DFT results

formula & symmetry & system & functional & density of states within about 0.4 eV of the Fermi level [states/eV per atom] \\
\hline
W3Mo & P2/m & - & revPBE & 0.510 \\
TiCoSi & Pnma & - & GGA-PBEsol & 0.767 \\
TiSiGe2 & P-4m2 & 1/1 superlattice & r²SCAN & 0.389 \\
ZrWSSe3 & P3m1 & 4/4 superlattice & optB88-vdW & 0.201 \\